Task: estimate the r2SCAN result for Fe$_{2}$PSe$_{5}$ (Imma) (remark: doubtful: the cell isn't fully relaxed).
Answer: magnetic moment per atom 0.00 Bohr magnetons per atom